Calculated properties

compound  symmetry  system  functional  remark  result
intermetallic Mg14YSc  P4/mmm, No. 123  In atom occupying a Mg lattice site (In_Mg) (next to 8 Mg), 7.14% In doping  LDA (VWN)+SOC  -  density of states within about 0.4 eV of the Fermi level 0.521 states/eV per atom
intermetallic CoIn4  R-3m, No. 166  Cd atom occupying an In lattice site (Cd_In) (12-fold site), 1 out of 28  PBEsol  -  density of states within about 0.4 eV of the Fermi level 0.460 states/eV per atom
CoPtSe4 (cobalt platinum selenide)  C2/m, No. 12  atomically thin sheet, thickness 1 layer  SevenNet-l3i5 (machine-learned potential)  doubtful: it includes the strain energy of another functional's geometry  formation energy -0.28 eV per atom
intermetallic La2PdZn(0 1 0)  P2_1/m, No. 11  9.2-Å-thick slab  HSE06  -  work function 3.04 eV
intermetallic Pd5Au4Bi(1 1 0)  P4/mmm, No. 123  9.5-Å-thick slab  r2SCAN+SOC  -  density of states within about 0.2 eV of the Fermi level 0.524 states/eV per atom
gahnite (Al2ZnO4)  -  Se atom occupying a Zn lattice site (Se_Zn), 12.5% Se doping  HSE06  -  lattice constant a 8.131 Å; mean distance from the doped site to its 4 nearest neighbours 2.142 Å; change in volume per atom 1.862 %
MoIrAl  Imma  (100) surface, 13.7 Å film  optB86b-vdW  -  work function 5.12 eV
TiNbSi4 (titanium niobium silicide)  C2/m, No. 12  -  r2SCAN+rVV10  -  density of states within about 0.4 eV of the Fermi level 0.386 states/eV per atom
Sn2S3 (tin sulfide)  -  neutral Sn-site vacancy (V_Sn) (6-fold site) in a sheet, 30-site supercell  TASK  doubtful  electron affinity 4.09 eV
PdPtSn2S8 (palladium platinum tin sulfide)  P-1, No. 2  -  r2SCAN+D3(BJ)  -  mean distance from Pt to its 6 nearest neighbours 2.393 Å
CaBe2Ge2-type Pd2SrSb2(1 0 0)  -  13.9-Å-thick slab  LDA  doubtful: it includes the strain energy of another functional's geometry  surface energy 0.87 J/m²
Cu3Nb2O8 (copper niobium oxide)  P-1, No. 2  W atom occupying a Nb lattice site (W_Nb), 1 out of 4  r2SCAN  not the ground state  lattice constant a 5.191 Å; lattice constant b 5.479 Å; lattice constant c 5.991 Å; mean distance from the doped site to its 6 nearest neighbours 1.951 Å; change in volume per atom -0.394 %
Bi2S2Se  Immm  (010) surface, 8.3 Å film  PET-MAD-S 1.6+D3(BJ) (machine-learned potential)  -  surface energy 0.43 J/m²
InGa2Al2N5  Imm2  neutral In-on-Ga antisite, 30-atom cell, from the pure elements  MACE-MPA-0 (machine-learned potential)  -  formation energy 1.40 eV
K4CdCl6 (potassium cadmium chloride)  R-3c, No. 167  neutral interstitial Cd (Cd_i), 44-site supercell  r2SCAN  -  largest shift of a host atom 1.858 Å
intermetallic Sr4Ca3(1 1 0)  I4/mmm, No. 139  9.7-Å-thick slab  HSE06  -  work function 2.63 eV